Calculated properties

When the aqueous equilibrium [Ga(C6H4O2)2(H2O)]⁻ + C6H4O2²⁻ ⇌ [Ga(C6H4O2)3]³⁻ + H2O (ligand, in any protonation state: catecholate) is calculated with ωB97M-V/SMD//B3LYP-D4 with no outer waters (remark: this method missed its lab check; the method's mean absolute error on like measurements is 9.3 log units), the log10 of the stability constant at 25 °C is 20.7 and the standard molar Gibbs energy of reaction at 25 °C is -118.0 kJ mol⁻¹.
We ran PBE0-D3(BJ)/SMD//B3LYP-D4 with no outer waters on the displacement of 2 H$_2$O from aqueous [Rh(H$_2$O)$_6$]³⁺ by one C$_2$H$_4$NO$_2$⁻ anion to form [Rh(C$_2$H$_4$NO$_2$)(H$_2$O)$_4$]²⁺ (ligand, in any protonation state: glycinate) (remark: the same calculation in ωB97M-V/SMD missed its lab check; the method's mean absolute error on like measurements is 10.0 log units) and found that its log10 of the stability constant at 25 °C is 33.0.
We ran r2SCAN-D4/SMD//B3LYP-D4 with no outer waters on the displacement of 2 H$_2$O from aqueous [Hg(C$_3$H$_3$O$_4$)(OH)(H$_2$O)$_2$] by C$_3$H$_2$O$_4$²⁻ to form [Hg(C$_3$H$_2$O$_4$)$_2$(H$_2$O)]²⁻ (ligand, in any protonation state: malonate) (remark: the same calculation in ωB97M-V/SMD missed its lab check; the method's mean absolute error on like measurements is 10.1 log units) and found that its log10 of the stability constant at 25 °C is 8.4.
When the reaction [Ti(H$_2$O)$_6$]³⁺ + C$_4$H$_4$O$_6$²⁻ ⇌ [Ti(C$_4$H$_4$O$_6$)(H$_2$O)$_4$]⁺ + 2 H$_2$O in aqueous solution (ligand, in any protonation state: L-tartrate) is calculated with PBE0-D3(BJ)/SMD//B3LYP-D4 with no outer waters (remark: the same calculation in ωB97M-V/SMD missed its lab check; the method's mean absolute error on like measurements is 10.0 log units), the log10 of the stability constant at 25 °C is 21.2.
We ran r2SCAN-D4/SMD//B3LYP-D4 with 12 explicit outer waters on the complexation equilibrium [Hg(C$_2$H$_5$NO$_2$)(OH)(H$_2$O)]⁺ + C$_2$H$_4$NO$_2$⁻ ⇄ [Hg(C$_2$H$_4$NO$_2$)$_2$] + 2 H$_2$O in water (ligand, in any protonation state: glycinate) (remark: the same calculation in ωB97M-V/SMD missed its lab check; the method's mean absolute error on like measurements is 2.9 log units) and found that its log10 of the stability constant at 25 °C is 8.8.
When the reaction [Ce(H$_2$O)$_8$]³⁺ + C$_4$H$_5$NO$_4$²⁻ ⇌ [Ce(C$_4$H$_5$NO$_4$)(H$_2$O)$_6$]⁺ + 2 H$_2$O in aqueous solution (ligand, in any protonation state: iminodiacetate) is calculated with ωB97M-V/C-PCM//B3LYP-D4 with no outer waters (remark: the same calculation in ωB97M-V/SMD missed its lab check; a structure keeps a stray imaginary mode), the log10 of the stability constant at 25 °C is 32.0.
When C$_6$H$_4$O$_2$²⁻ coordination to aqueous [Sc(C$_6$H$_4$O$_2$)(H$_2$O)$_4$]⁺ forming [Sc(C$_6$H$_4$O$_2$)$_2$(H$_2$O)$_2$]⁻ with loss of 2 H$_2$O (ligand, in any protonation state: catecholate) is calculated with PBE0-D3(BJ)/SMD//B3LYP-D4 with 12 explicit outer waters (remark: the same calculation in ωB97M-V/SMD missed its lab check; the method's mean absolute error on like measurements is 3.3 log units), the log10 of the stability constant at 25 °C is 14.8.
We ran ωB97M-V/C-PCM//B3LYP-D4 with no outer waters on the displacement of 2 H$_2$O from [Mn(C$_2$H$_7$NO)(H$_2$O)$_4$]²⁺(aq) by C$_2$H$_7$NO(aq) to form [Mn(C$_2$H$_7$NO)$_2$(H$_2$O)$_2$]²⁺(aq) (ligand, in any protonation state: ethanolamine) (remark: the same calculation in ωB97M-V/SMD missed its lab check) and found that its log10 of the stability constant at 25 °C is 5.3.
We ran ωB97M-V/SMD//B3LYP-D4 with 12 explicit outer waters plus a DLPNO-CCSD(T) correction found without them on the aqueous equilibrium [Rh(NH3)4(H2O)2]³⁺ + NH3 ⇌ [Rh(NH3)5(H2O)]³⁺ + H2O (remark: the same calculation in ωB97M-V/SMD missed its lab check; the method's mean absolute error on like measurements is 2.3 log units) and found that its log10 of the stability constant at 25 °C is 9.5.
When [Bi(C$_2$H$_3$O$_2$)(H$_2$O)$_6$]²⁺ + C$_2$H$_3$O$_2$⁻ = [Bi(C$_2$H$_3$O$_2$)$_2$(H$_2$O)$_5$]⁺ + H$_2$O (aqueous) (ligand, in any protonation state: acetate) is calculated with ωB97M-V/SMD//B3LYP-D4 with no outer waters (remark: this method missed its lab check; the method's mean absolute error on like measurements is 9.3 log units), the log10 of the stability constant at 25 °C is 8.2 and the standard molar Gibbs energy of reaction at 25 °C is -46.6 kJ mol⁻¹.
We ran ωB97M-V/SMD//B3LYP-D4 with no outer waters on the reaction [Ir(H$_2$O)$_6$]³⁺ + C$_3$H$_2$O$_4$²⁻ ⇌ [Ir(C$_3$H$_2$O$_4$)(H$_2$O)$_4$]⁺ + 2 H$_2$O in aqueous solution (ligand, in any protonation state: malonate) (remark: this method missed its lab check; the method's mean absolute error on like measurements is 9.3 log units) and found that its log10 of the stability constant at 25 °C is 26.9 and its standard molar Gibbs energy of reaction at 25 °C is -153.3 kJ mol⁻¹.